DFT results

At the r2SCAN level, Co3 Ge2 Ni3 Si4 (#6) shows an enthalpy of formation of -0.25 eV/atom.
According to mBEEF, HfSn2PtSe8 (P3m1) (remark: doubtful: it includes the strain energy of another functional's geometry) has an enthalpy of formation of -0.59 eV/atom.
According to optPBE-vdW, Hf2CoNiSi2Ge2 (P1) (P1 order with 50% unlike pairs) (remark: doubtful: it includes the strain energy of another functional's geometry) has an enthalpy of formation of -0.40 eV/atom.
According to HSE06+D3(BJ), Ga2 S1 Se1 Te1 (#6) (remark: doubtful: it includes the strain energy of another functional's geometry) has an enthalpy of formation of -0.56 eV/atom.
According to r2SCAN, Ba1 Ca3 Cu2 Pd6 (#160) has an enthalpy of formation of -0.58 eV/atom.
According to r2SCAN+SOC, Ba2 Ga4 Li3 Pd1 (#115) has an enthalpy of formation of -0.36 eV/atom.
According to r2SCAN, Mn2Pd4InBi (R-3m) has an enthalpy of formation of -0.43 eV/atom.
According to SevenNet-l3i5 (machine-learned potential), Ge1 Se2 Ta1 (#194) has an enthalpy of formation of -0.46 eV/atom.
At the PBEsol level, Au2 H1 P1 Se4 (#1) shows an enthalpy of formation of 0.03 eV/atom.
According to SevenNet-0 (machine-learned potential), Cr1 Pt14 V1 (#44) has an enthalpy of formation of -0.18 eV/atom.
At the PBEsol level, Pb1 S3 V1 (#36) (spin-polarized, FM) shows an enthalpy of formation of -0.63 eV/atom.
At the PBEsol level, Ag1 Au2 Cu2 In2 (#12) shows an enthalpy of formation of -0.07 eV/atom.
According to MACE-MPA-0 (machine-learned potential), Ti4CoCu (P4/mmm) has an enthalpy of formation of -0.21 eV/atom.
According to PBEsol, Ag3PS4 (P-43m) has an enthalpy of formation of -0.15 eV/atom.
According to rev-vdW-DF2, Ni1 Pd1 S6 Sn2 (#8) has an enthalpy of formation of -0.40 eV/atom.
At the HSE06 level, Au1 Pt3 Si6 (#166) (remark: doubtful: it includes the strain energy of another functional's geometry) shows an enthalpy of formation of -0.44 eV/atom.